First-principles data

Ca4TiN4 [P-1, triclinic] / DFT-HSE06 / computed energy band gap 2.48 eV
YSbSe3 [R3m] / DFT-r2SCAN / net magnetization 0.00 μB/atom
SrFeO4 [I41/a] / DFT-r2SCAN / incompressibility 77 GPa
Rb2ZrTe3 [P21/c, monoclinic] / r2SCAN's bands fitted to HSE06's (with spin-orbit coupling) / E_g of the adopted band structure in HSE06 with spin-orbit interaction 0.69 eV
KZnAs [P63/mmc, hexagonal] / DFT-HSE06 / lattice thermal conductivity κ_a at 300 K (Boltzmann transport, HSE06 hybrid functional) 4.42 W/mK / HSE06 phonon thermal conductivity in the b direction at 300 K from Boltzmann transport theory 4.42 W/mK / HSE06 lattice thermal conductivity κ_lat in the c direction at 300 K from the phonon Boltzmann equation 1.32 W/mK / thermal-conductivity-weighted median phonon mean free path at 300 K from HSE06 BTE calculations 19.4 nm / average isotopically pure lattice thermal conductivity at 300 K (BTE, HSE06) 3.44 W/mK / fraction of the scattering of heat-carrying phonons arising from four-phonon (4ph) processes in an HSE06 Boltzmann transport calculation at 300 K 18.1 %
Sc3Mg2Tc [P-3m1] / DFT-r2SCAN / computed energy band gap 0.00 eV
TiMoB2 [Amm2, orthorhombic] / DFT-r2SCAN / elastic shear modulus 226 GPa / elastic modulus (E) 532 GPa
BiSbS3 [Pnma] / HSE06+D3 / mean atomic volume 23.3 Å³ per atom
La3Cu2(11-20) slab [R-3, rhombohedral] / DFT-r2SCAN / surface energy 0.86 J/m^2
Al11O15N [P1] / Boltzmann equation in the hybrid HSE06 / fractional contribution of the wave-like channel to κ_ph at T = 300 K (BTE, HSE06 force constants) 2.75 % / κ_ph anisotropy ratio (max/min, 300 K, HSE06-BTE) 1.17 / lowest principal lattice thermal conductivity (LTC) at 300 K from an HSE06 phonon BTE calculation 25.62 W/mK / mean relative phonon linewidth at 300 K (BTE, HSE06) 0.74 % / κ_l,avg (HSE06, T = 300 K) 28.05 W/mK
BaIn2Sb4 [Pnma, orthorhombic], temperature: 600, bands: hse06, doping: 19 / Boltzmann transport in two models of scattering (r2SCAN's bands fitted to HSE06's, with spin-orbit coupling) / two-signed Seebeck coefficient at 600 K 181 μV/K
KClO4 (potassium perchlorate) [F-43m, cubic] / DFT-HSE06 / computed E_g (direct) 7.08 eV / density ρ 2.12 g cm⁻³ / decomposition energy (negative if stable) 114 meV atom⁻¹ [measured: density 2.177 g/cm³ (cubic, 613 K, X-ray density, X-ray powder diffraction); KClO4 (Pnma): band gap 6.0 eV (approximate value)]
BeZnSi2P4 [I-42m, tetragonal] / DFT-HSE06 / computed E_g (direct) 1.55 eV
ordered Mg0.5Cd0.5Se [P-4m2, tetragonal] / r2SCAN+rVV10 / lattice thermal conductivity along the most conductive direction at 300 K (BTE, r2SCAN) 7.21 W/mK
Li3Nb3TeO12 [P1, triclinic] / DFT-r2SCAN / incompressibility 117 GPa
orthorhombic antiperovskite Sr3SiO / Boltzmann equation in r2SCAN / wave-like tunneling fraction of the lattice thermal conductivity at 300 K from the Boltzmann transport equation with r2SCAN 12.45 % / lattice thermal conductivity anisotropy κ_max/κ_min at 300 K (r2SCAN) 1.06 / minimum over directions of the r2SCAN lattice thermal conductivity (LTC) at 300 K 2.59 W/mK / mode-averaged phonon linewidth normalized by frequency at 300 K with the r2SCAN meta-GGA 2.9 % / direction-averaged lattice contribution to the thermal conductivity at 300 K from Boltzmann transport theory at the r2SCAN level 2.68 W/mK